First-principles data

We ran vdW-DF-cx on Ca3YHf2As6 (space group C2/m) and found that its DOS within ~0.4 eV of EF is 0.292 states/eV per atom.
When the (100) facet of Rh2CoSn (space group I4/mmm) (4.0 Å film) is calculated with PBEsol+SOC, the DOS within ~0.2 eV of EF is 1.247 states/eV per atom, the maximum site-projected spin moment is 1.846 μB and the maximum on-site orbital magnetic moment (absolute value) is 0.078 μB.
We ran r²SCAN on a neutral C monovacancy (V_C) (next to 2 Cr and 4 Ti) in Ti5CrC2N4 (space group P1) (24-atom cell) and found that its DOS within ~0.4 eV of EF is 0.373 states/eV per atom, its spin polarization ratio near the Fermi energy is -1.37 %, its net spin magnetisation per cell is 4.422 μB and its maximum site-projected spin moment is 2.302 μB.
When the (0001) facet of TaCo3 (space group P63/mmc) (4.1 Å film) is calculated with PET-OMat-S (machine-learned potential), the surface energy is 2.4 J m⁻².
We ran r²SCAN on the neutral N self-interstitial (N_i) in Ca9In4N (space group P-1) (28-atom cell, from the pure elements) and found that its energy of formation is -1.7 eV.
When a Ta dopant on a Ti site (Ta_Ti) in cubic titanium disulfide (1 in 16) is calculated with GFN1-xTB (tight binding), the calculated energy gap between occupied and unoccupied states is 0.000 eV.
When a neutral Ni-on-Sn antisite (6-fold site) in Ni3Sn4 (space group R-3m) (28-atom cell) is calculated with rev-vdW-DF2, the DOS within ~0.4 eV of EF is 0.528 states/eV per atom.
We ran PBEsol+DMFT on a freestanding sheet of vanadium diselenide (VSe2) (space group P-6m2) (1 layer) and found that its highest long-lived on-site d-electron moment in the paramagnetic (PM) phase is 0.618 μB, its maximum short-time (τ = 0) d-shell moment is 1.866 μB and its quasiparticle mass enhancement is 1.658.
We ran rigid-ion Morse (force field) on SrMgZn3O5 (space group Cm) and found that its shear modulus (VRH average) is 65.81 GPa, its Young's modulus (Voigt–Reuss–Hill average) is 163.7 GPa, its Γ-point frequency of the computational cell's topmost phonon branch is 712.7 cm⁻¹, its Poisson's ratio from the Hill-averaged bulk and shear moduli is 0.243, its isotropic aggregate VP is 5.787 km s⁻¹ and its speed of sound (shear waves, polycrystal) is 3.370 km s⁻¹.
We ran MS-PBEl on a (001)-oriented film of MgScNi (about 8 Å thick (on the ordered crystal's own axes), with In for the outermost Mg) and found that its calculated VBM–CBM gap is 0.0 eV.
When the (110) facet of BaCa4Zn (space group P4/mmm) (8.1 Å film) is calculated with GGA-PBEsol, the surface energy is 0.5 J m⁻².
When Rb3Na2AuSb2 (space group R-3m) is calculated with r2SCAN+D4, the E_f is -0.6 eV per atom.
When a neutral Ga vacancy in Y3Fe4Ga4 (space group I-42m) (33-atom cell) is calculated with GGA-PBEsol, the DOS within ~0.4 eV of EF is 1.002 states/eV per atom, the spin polarization ratio near the Fermi energy is -24.59 %, the net spin magnetisation per cell is 12.82 μB and the maximum site-projected spin moment is 1.934 μB.
When HfCo3Al2 (space group P-3m1) is calculated with r²SCAN, the DOS within ~0.4 eV of EF is 0.374 states/eV per atom, the spin polarization ratio near the Fermi energy is 51.84 % and the maximum site-projected spin moment is 0.968 μB.
We ran mBEEF on NiAu4 (space group I4/m) (remark: doubtful: it includes the strain energy of another functional's geometry) and found that its E_f is 0.1 eV per atom.
We ran HSE on a Zn dopant on a Ga site (Zn_Ga) (next to 4 Sb) in Ga3Al2As2Sb3 (space group I-4m2) (1 in 9) and found that its calculated largest energy gap near the Fermi level is 0.764 eV and its calculated energy gap between occupied and unoccupied states is 0.000 eV.
We ran GGA-PBEsol on the (110) facet of ScCrO4 (space group I41/amd) (7.2 Å film) and found that its magnetic moment per atom is 0.2 μB per atom.
We ran HSE on a Zn dopant on a Cu site (Zn_Cu) in TiCu2Ga (space group Fm-3m) (1 in 16) (remark: doubtful: it includes the strain energy of another functional's geometry) and found that its substitution energy is 0.5 eV.
We ran rev-vdW-DF2 on SnPtSSe3 (space group Cm) and found that its E_f is -0.4 eV per atom.
When Ba2SnTe3 (space group P-3m1) is calculated with LDA, the calculated largest energy gap near the Fermi level is 1.345 eV and the calculated energy gap between occupied and unoccupied states is 1.345 eV.
When the (010) surface of Sr2PdO4 (space group Pbam) (9.8 Å film) is calculated with HSE, the calculated VBM–CBM gap is 2.3 eV.
When a neutral Co-on-Ge antisite (Co_Ge) in Co3Ga3Ge (space group R-3m) (28-atom cell) is calculated with BLYP, the DOS within ~0.4 eV of EF is 0.693 states/eV per atom, the spin polarization ratio near the Fermi energy is -19.70 %, the net spin magnetisation per cell is 5.907 μB and the maximum site-projected spin moment is 1.460 μB.
When Ti2ZrS3Se3 (space group R3) is calculated with LDA (VWN), the DOS within ~0.4 eV of EF is 0.294 states/eV per atom.
When the (11-20) facet of YCuS2 (space group P3m1) (3.9 Å film) is calculated with SevenNet-l3i5+D3(BJ) (machine-learned potential), the surface energy is 0.8 J m⁻².
We ran WC on a C dopant on a N site (C_N) (next to 4 In) in In2AlNP2 (space group P1) (1 in 4) (remark: doubtful: it includes the strain energy of another functional's geometry) and found that its substitution energy is 2.5 eV.
When the (110) facet of Ca2ScPd3 (space group P4/mmm) (9.5 Å film) is calculated with HSE, the electron work function is 3.1 eV.
When Sn substituting for Sb (next to 3 Al and 1 Ga) in Ga3Al5As6Sb2 (space group Cm) (1 in 6) is calculated with r²SCAN (remark: doubtful: the moment doesn't fit the electron count, so bands are partly filled on this k-mesh), the net spin magnetisation per cell is 0.555 μB and the maximum site-projected spin moment is 0.072 μB.
When a neutral Pt vacancy in Ti3Pt2PdZn2Al (space group Amm2) (27-atom cell) is calculated with LDA, the DOS within ~0.4 eV of EF is 0.777 states/eV per atom.
We ran rev-vdW-DF2 on a La dopant on a Ba site (La_Ba) in Ba2ThAg2Se5 (space group C2/m) (1 in 6) (remark: doubtful) and found that its net spin magnetisation per cell is 0.498 μB and its maximum site-projected spin moment is 0.076 μB.
We ran mBEEF on a Bi dopant on a Sb site (Bi_Sb) in Hf4SbAs2P (space group P-6m2) (1 in 4) and found that its DOS within ~0.4 eV of EF is 0.268 states/eV per atom.
We ran GGA-PBEsol on the (110) surface of Ti4FeRh (space group P4/mmm) (8.5 Å film) and found that its DOS within ~0.2 eV of EF is 1.077 states/eV per atom.
We ran MEAM (force field) on Mn3Co7 (space group P4/mmm) (remark: not the ground state) and found that its bulk elastic modulus is 183 GPa.